Computed values

## amorphous In-Ga-O with In:Ga = 3:1, O atom (bonded to 2 In and 1 Ga at 1.82 to 2.14 Å), defect-free, quenched sample 8
r2SCAN with semicore states results
remark: such values missed their lab check; a learned potential made the glass
¹⁷O quadrupolar coupling constant C_Q: 5.68 MHz

## amorphous indium gallium zinc oxide with an atomic ratio of In:Ga:Zn = 2:1:2, O atom (bonded to 2 In and 1 Zn; to 2 In, 1 Ga and 1 Zn without the defect; 3.42 Å from the defect) at interstitial H (charge -1; as a hydroxyl; nearest metals In at 2.6 Å, In at 2.7 Å, Ga at 2.7 Å, In at 2.8 Å and In at 3.0 Å)
HSE06 on r2SCAN geometries results
remark: such values missed their lab check; a learned potential made the glass; it may ionize in a larger cell; metals trap two of the electrons, and in HSE06 such forms are almost never as stable as charge +1; includes a lasting rearrangement of the glass
¹⁷O quadrupolar coupling constant C_Q: 4.72 MHz

## amorphous In-Ga-O with In:Ga = 1:1, O atom (bonded to 2 In and 1 Ga at 1.82 to 2.09 Å), defect-free, quenched sample 8
r2SCAN with semicore states results
remark: such values missed their lab check; a learned potential made the glass
¹⁷O quadrupolar coupling constant C_Q: 4.88 MHz

## amorphous In-Zn oxide (In:Zn = 2:1), O atom (bonded to 3 In at 2.08 to 2.13 Å), defect-free, quenched sample 8
LAK on r2SCAN geometries results
remark: such values missed their lab check; a learned potential made the glass
¹⁷O quadrupolar coupling constant C_Q: 3.09 MHz

## amorphous indium gallium zinc oxide with an atomic ratio of In:Ga:Zn = 2:3:1, O atom (bonded to 2 In, 1 Ga and 1 Zn at 1.86 to 2.39 Å), defect-free, quenched sample 4
LAK on r2SCAN geometries results
remark: such values missed their lab check; a learned potential made the glass
¹⁷O quadrupolar coupling constant C_Q: 3.36 MHz

## amorphous indium gallium zinc oxide with an atomic ratio of In:Ga:Zn = 1:3:6, O atom (bonded to 2 In and 2 Zn; 3.87 Å from the defect) at an O vacancy (charge +2; the missing O was bonded to 3 In and 1 Zn; nearest metals Zn at 2.4 Å, In at 2.4 Å, In at 2.5 Å, In at 2.7 Å and In at 2.9 Å)
LAK on r2SCAN geometries results
remark: such values missed their lab check; a learned potential made the glass; includes a lasting rearrangement of the glass
¹⁷O quadrupolar coupling constant C_Q: -2.90 MHz

## amorphous indium gallium zinc oxide with an atomic ratio of In:Ga:Zn = 1:1:2, O atom (bonded to 2 In and 1 Zn; to 2 In and 2 Zn without the defect; 3.93 Å from the defect) at interstitial H (charge -1; as a hydroxyl; nearest metals Zn at 2.4 Å, Zn at 2.4 Å, Zn at 2.5 Å, Zn at 2.8 Å and In at 2.9 Å)
LAK on r2SCAN geometries results
remark: such values missed their lab check; a learned potential made the glass; it may ionize in a larger cell; metals trap two of the electrons, and in HSE06 such forms are almost never as stable as charge +1; includes a lasting rearrangement of the glass
¹⁷O quadrupolar coupling constant C_Q: 3.06 MHz

## amorphous Ga-Zn-O with Ga:Zn = 2:1, O atom (bonded to 2 Ga and 1 Zn; 2.58 Å from the defect) at an O vacancy (charge +2; the missing O was bonded to 2 Ga and 2 Zn; nearest metals Ga at 2.1 Å, Ga at 2.3 Å, Zn at 2.4 Å, Zn at 2.7 Å and Ga at 3.6 Å)
HSE06 on r2SCAN geometries results
remark: such values missed their lab check; a learned potential made the glass
¹⁷O quadrupolar coupling constant C_Q: 5.57 MHz

## amorphous indium gallium zinc oxide with an atomic ratio of In:Ga:Zn = 2:1:3, O atom (bonded to 2 In and 2 Zn; 3.46 Å from the defect) at an O vacancy holding one H (charge -1; as H on metal; the missing O was bonded to 2 In and 2 Zn; nearest metals Zn at 1.7 Å, In at 1.8 Å, Zn at 2.0 Å, In at 2.4 Å and In at 3.5 Å)
LAK on r2SCAN geometries results
remark: such values missed their lab check; a learned potential made the glass; it may ionize in a larger cell; metals trap two of the electrons, and in HSE06 such forms are almost never as stable as charge +1
¹⁷O quadrupolar coupling constant C_Q: -0.75 MHz

## amorphous In-Ga-O with In:Ga = 1:5, O atom (of a hydroxyl; neighbours Ga at 1.93 Å (which has 4 O), Ga at 2.03 Å (5 O), In at 2.46 Å (6 O); H at 0.997 Å; 1.0 Å from the defect) at interstitial H (charge +1; as a hydroxyl; nearest metals Ga at 2.5 Å, In at 2.6 Å, Ga at 2.6 Å, Ga at 2.7 Å and In at 2.8 Å)
r2SCAN results
remark: such values missed their lab check; a learned potential made the glass
¹⁷O quadrupolar coupling constant C_Q: -4.84 MHz
EFG asymmetry parameter η: 0.60

## amorphous In-Ga-Zn oxide (In:Ga:Zn = 1:3:2), O atom (neighbours Ga at 1.91 Å (which has 4 O), Zn at 1.96 Å (4 O), Zn at 2.11 Å (4 O), In at 2.20 Å (5 O); 2.18 Å from the defect) at an O vacancy (charge +2; the missing O was bonded to 3 Ga and 1 Zn; nearest metals Ga at 2.1 Å, Ga at 2.3 Å, Ga at 2.3 Å, Zn at 2.4 Å and Ga at 3.0 Å)
LAK on r2SCAN geometries results
remark: such values missed their lab check; a learned potential made the glass
¹⁷O quadrupolar coupling constant C_Q: -2.39 MHz
EFG asymmetry parameter η: 0.69

## amorphous In-Zn oxide (In:Zn = 1:3), O atom (bonded to 1 In and 3 Zn; 3.12 Å from the defect) at an O vacancy with one H 2.1 Å away (charge -1; as H on metal; the missing O was bonded to 2 In and 2 Zn; the metals nearest to the vacant site are Zn at 1.7 Å, In at 2.0 Å, Zn at 2.3 Å, In at 2.6 Å and Zn at 2.6 Å)
HSE06 on r2SCAN geometries results
remark: such values missed their lab check; a learned potential made the glass; it may ionize in a larger cell; metals trap two of the electrons, and in HSE06 such forms are almost never as stable as charge +1; the sign means little, as η is near 1
¹⁷O quadrupolar coupling constant C_Q: -2.57 MHz

## InGaZnO4 with an amorphous structure, O atom (bonded to 2 In, 1 Ga and 1 Zn; 3.24 Å from the defect) at an O vacancy holding one H (charge -1; as H on metal; the missing O was bonded to 1 In and 2 Ga; nearest metals Ga at 1.7 Å, Ga at 1.8 Å, In at 2.4 Å, Zn at 2.8 Å and Zn at 3.2 Å)
HSE06 on r2SCAN geometries results
remark: such values missed their lab check; a learned potential made the glass; metals trap two of the electrons, and in HSE06 such forms are almost never as stable as charge +1
¹⁷O quadrupolar coupling constant C_Q: -1.77 MHz

## amorphous Ga-Zn-O with Ga:Zn = 1:5, O atom (neighbours Ga at 1.84 Å (which has 4 O), Zn at 1.93 Å (4 O), Zn at 1.96 Å (4 O); 3.05 Å from the defect) at an O vacancy holding one H (charge +1; as H on metal; the missing O was bonded to 4 Zn; nearest metals Zn at 1.9 Å, Zn at 2.0 Å, Zn at 2.0 Å, Zn at 2.4 Å and Zn at 3.1 Å)
LAK on r2SCAN geometries results
remark: such values missed their lab check; a learned potential made the glass
¹⁷O quadrupolar coupling constant C_Q: 4.69 MHz
EFG asymmetry parameter η: 0.10

## amorphous indium gallium zinc oxide with an atomic ratio of In:Ga:Zn = 1:4:1, O atom (bonded to 1 In and 2 Ga; 2.59 Å from the defect) at interstitial H (charge -1; as a hydroxyl; nearest metals Ga at 2.2 Å, Ga at 2.7 Å, Ga at 2.7 Å, Ga at 2.8 Å and In at 3.0 Å)
HSE06 on r2SCAN geometries results
remark: such values missed their lab check; a learned potential made the glass; metals trap two of the electrons, and in HSE06 such forms are almost never as stable as charge +1; includes a lasting rearrangement of the glass
¹⁷O quadrupolar coupling constant C_Q: 6.68 MHz

## amorphous Ga-Zn-O with Ga:Zn = 1:2, O atom (bonded to 1 Ga and 2 Zn at 1.83 to 2.01 Å), defect-free, quenched sample 6
LAK on r2SCAN geometries results
remark: such values missed their lab check; a learned potential made the glass
¹⁷O quadrupolar coupling constant C_Q: 3.64 MHz

## amorphous indium gallium zinc oxide with an atomic ratio of In:Ga:Zn = 5:1:6, O atom (bonded to 3 In and 1 Zn; 3.11 Å from the defect) at interstitial H (charge -1; as H on metal; nearest metals Zn at 1.7 Å, In at 1.9 Å, Zn at 2.2 Å, Zn at 3.3 Å and In at 3.5 Å)
LAK on r2SCAN geometries results
remark: such values missed their lab check; a learned potential made the glass; usually not the lowest form at this charge; the sign means little, as η is near 1
¹⁷O quadrupolar coupling constant C_Q: -1.51 MHz

## amorphous indium gallium zinc oxide with an atomic ratio of In:Ga:Zn = 3:2:1, O atom (bonded to 2 In and 1 Ga; 3.16 Å from the defect) at an O vacancy (charge 0; the missing O was bonded to 1 In and 2 Ga; nearest metals In at 1.7 Å, Ga at 1.8 Å, Ga at 2.6 Å, Ga at 3.1 Å and In at 3.8 Å)
r2SCAN results
remark: such values missed their lab check; a learned potential made the glass
¹⁷O quadrupolar coupling constant C_Q: 4.01 MHz
EFG asymmetry parameter η: 0.58

## amorphous Ga-Zn oxide (Ga:Zn = 5:1), O atom (of a hydroxyl; neighbours Ga at 1.91 Å (which has 5 O), Ga at 1.91 Å (6 O); H at 0.971 Å; 0.97 Å from the defect) at interstitial H (charge +1; as a hydroxyl; nearest metals Ga at 2.3 Å, Ga at 2.4 Å, Ga at 2.7 Å, Ga at 2.9 Å and Ga at 3.1 Å)
LAK on r2SCAN geometries results
remark: such values missed their lab check; a learned potential made the glass; the sign means little, as η is near 1
¹⁷O quadrupolar coupling constant C_Q: 6.84 MHz
EFG asymmetry parameter η: 0.91

## amorphous In-Zn-O with In:Zn = 1:1, O atom (bonded to 3 In; 3.48 Å from the defect) at interstitial H (charge +1; as a hydroxyl; nearest metals In at 2.6 Å, In at 2.7 Å, In at 2.8 Å, Zn at 3.0 Å and In at 3.1 Å)
r2SCAN results
remark: such values missed their lab check; a learned potential made the glass
¹⁷O quadrupolar coupling constant C_Q: 2.43 MHz
EFG asymmetry parameter η: 0.25

## amorphous In-Zn-O with In:Zn = 5:1, O atom (bonded to 4 In at 2.15 to 2.25 Å), defect-free, quenched sample 6
LAK on r2SCAN geometries results
remark: such values missed their lab check; a learned potential made the glass
¹⁷O quadrupolar coupling constant C_Q: -1.56 MHz

## amorphous indium gallium zinc oxide with an atomic ratio of In:Ga:Zn = 4:2:3, O atom (bonded to 1 Ga and 2 Zn; 3.49 Å from the defect) at an O vacancy (charge 0; the missing O was bonded to 1 In, 1 Ga and 1 Zn; nearest metals Ga at 1.7 Å, Zn at 1.9 Å, In at 2.4 Å, Zn at 3.0 Å and Zn at 3.5 Å)
LAK on r2SCAN geometries results
remark: such values missed their lab check; a learned potential made the glass
¹⁷O quadrupolar coupling constant C_Q: 3.11 MHz

## amorphous In-Ga-O with In:Ga = 1:2, O atom (bonded to 3 In; 3.11 Å from the defect) at an O vacancy holding one H (charge -1; as H on metal; the missing O was bonded to 1 In and 2 Ga; nearest metals Ga at 1.8 Å, In at 2.1 Å, Ga at 2.4 Å, In at 3.0 Å and Ga at 3.6 Å)
HSE06 on r2SCAN geometries results
remark: such values missed their lab check; a learned potential made the glass; it may ionize in a larger cell; metals trap two of the electrons, and in HSE06 such forms are almost never as stable as charge +1
¹⁷O quadrupolar coupling constant C_Q: 3.79 MHz

## amorphous In-Ga-O with In:Ga = 2:1, O atom (bonded to 3 In and 1 Ga; 3.72 Å from the defect) at an O vacancy (charge +2; the missing O was bonded to 3 In; nearest metals In at 2.3 Å, In at 2.6 Å, Ga at 2.9 Å, In at 3.3 Å and Ga at 3.4 Å)
r2SCAN results
remark: such values missed their lab check; a learned potential made the glass; the sign means little, as η is near 1
¹⁷O quadrupolar coupling constant C_Q: 3.15 MHz
EFG asymmetry parameter η: 0.95